When Cu<sub>Ir</sub> in Bi<sub>2</sub>IrSc<sub>4</sub> in C2/c, No. 15 (1 in 4) is calculated with hybrid DFT (HSE06) (remark: doubtful: the cell isn't fully relaxed), the near-Fermi-level density of states (DOS, window half-width ≈ 0.4 eV) is 0.450 states/eV per atom.
We ran DFT (PBEsol) on v<sub>V</sub><sup>0</sup> (next to 8 Pd and 4 V) in Pd<sub>7</sub>V<sub>5</sub> in C2/m, No. 12 (36-atom cell) and found that its near-Fermi-level density of states (DOS, window half-width ≈ 0.4 eV) is 0.996 states/eV per atom, its spin polarisation near the Fermi level is 0.94 %, its M<sub>tot</sub> per cell is 2.199 μB and its largest atomic spin magnetic moment is 0.783 μB.
We ran DFT (r2SCAN) on Cd substituting for Au (next to 6 Ag and 6 Au) in Au7Ag2 in P-31m (1 in 21) (remark: doubtful) and found that its near-Fermi-level density of states (DOS, window half-width ≈ 0.4 eV) is 0.280 states/eV per atom.
When C<sub>B</sub> (5-fold site) in B<sub>6</sub>Rh<sub>8</sub>Sr<sub>3</sub> in Fmmm, No. 69 (1 in 12) is calculated with r²SCAN+SOC, the near-Fermi-level density of states (DOS, window half-width ≈ 0.4 eV) is 0.250 states/eV per atom.
When K<sub>Hf</sub> in HfNi<sub>2</sub>Si<sub>2</sub> in I4/mmm, No. 139 (1 in 5) is calculated with HSEsol, the near-Fermi-level density of states (DOS, window half-width ≈ 0.4 eV) is 0.364 states/eV per atom.
When V<sub>Y</sub><sup>0</sup> in Rh<sub>2</sub>SnY in P6<sub>3</sub>/mmc, No. 194 (32-atom cell) is calculated with hybrid DFT (HSE06), the near-Fermi-level density of states (DOS, window half-width ≈ 0.4 eV) is 0.503 states/eV per atom.
When Ga<sub>2</sub>Pt<sub>4</sub>Sr in P4<sub>2</sub>/mnm, No. 136 is calculated with hybrid DFT (HSE06), the near-Fermi-level density of states (DOS, window half-width ≈ 0.4 eV) is 0.317 states/eV per atom.
We ran DFT (PBEsol) on Si<sub>Al</sub> (site 1 of 3) in Al<sub>5</sub>Cu in P4/mmm, No. 123 (1 in 20) and found that its near-Fermi-level density of states (DOS, window half-width ≈ 0.4 eV) is 0.359 states/eV per atom.
When Mo<sub>Hf</sub> (site 1 of 3) in C<sub>4</sub>Hf<sub>5</sub>N in C2/m, No. 12 (1 in 15) is calculated with r²SCAN+D3(BJ), the near-Fermi-level density of states (DOS, window half-width ≈ 0.4 eV) is 0.183 states/eV per atom.
When BaP<sub>2</sub>Rh<sub>2</sub> in I4/mmm, No. 139 is calculated with vdW-DF3-opt1, the near-Fermi-level density of states (DOS, window half-width ≈ 0.4 eV) is 0.678 states/eV per atom.
When Cd3Ga in Cmcm is calculated with DFT (PBEsol), the near-Fermi-level density of states (DOS, window half-width ≈ 0.4 eV) is 0.347 states/eV per atom.
When Sn<sub>S</sub><sup>0</sup> (next to 3 In and 1 Sn) in In<sub>4</sub>MnS<sub>8</sub>Sn in R3m, No. 160 (28-atom cell) is calculated with hybrid DFT (HSE06) (remark: not the ground state; doubtful: the cells may be in different spin or electronic states, so their differences needn't come from the stated change), the near-Fermi-level density of states (DOS, window half-width ≈ 0.4 eV) is 0.077 states/eV per atom, the spin polarisation near the Fermi level is 52.25 %, the M<sub>tot</sub> per cell is 5.989 μB and the largest atomic spin magnetic moment is 4.322 μB.
When In<sub>Zn</sub> in Rh<sub>2</sub>Zn in I4/mmm, No. 139 (1 in 9) is calculated with DFT (PBEsol), the near-Fermi-level density of states (DOS, window half-width ≈ 0.4 eV) is 1.143 states/eV per atom.
We ran rMS-RPBEl on Zr<sub>Mo</sub> (12-fold site) in B<sub>2</sub>Mo<sub>3</sub> in P4/mbm, No. 127 (1 in 18) and found that its near-Fermi-level density of states (DOS, window half-width ≈ 0.4 eV) is 0.515 states/eV per atom.
When HfPd3Ga2 in P-3m1 is calculated with r²SCAN+SOC, the near-Fermi-level density of states (DOS, window half-width ≈ 0.4 eV) is 0.422 states/eV per atom.
We ran DFT (r2SCAN) on V<sub>Zr</sub><sup>0</sup> in NScZr<sub>3</sub> in Pm-3m, No. 221 (35-atom cell) and found that its near-Fermi-level density of states (DOS, window half-width ≈ 0.4 eV) is 0.877 states/eV per atom.